First-principles data

the gas-phase reaction Hf(NEtMe)4 + H2O → Hf(NEtMe)3(OH) + HNEtMe was studied in r²SCAN-D4//PBE0-D3(BJ) (remark: not checked against measurements), where its ΔH(298 K) of reaction equals -69.2 kJ mol⁻¹.
the gas-phase reaction SnMe3(vinyl) → SnHMe3 + C2H2 was studied in PBE0-D3(BJ) (remark: not checked against measurements), where its ΔH(298 K) of reaction equals 176.5 kJ mol⁻¹ and its ΔrS(298 K, 1 bar) equals 132 J/(mol K).